Simulation summary

Crystal; Symmetry; Method; Result; experiment
rutile-type RuO2; -; r²SCAN0; "a-axis lattice constant 4.480 angstrom; lattice parameter c 3.097 angstrom"; a = 4.491, c = 3.106 Å (tetragonal, 298 K)
CuSe3Br; Pmna; MS2; "isotropic modulus of rigidity 10.1 GPa; aggregate Young's modulus 25.9 GPa; isotropic Poisson ratio ν 0.278; elastic stiffness coefficient c11 72.2 GPa; elastic stiffness coefficient c12 10.4 GPa; elastic stiffness coefficient c13 18.8 GPa"; -